Simulation summary

Task: estimate the PBEsol result for ReFePt in P3m1 (remark: not the ground state).
Answer: elastic stiffness constant C12 141.6 GPa, elastic stiffness constant C13 140.6 GPa, elastic stiffness constant C33 530.3 GPa, elastic stiffness constant C44 126.8 GPa, maximum local spin moment 1.481 μ_B and Poisson's ratio (Voigt–Reuss–Hill average) 0.264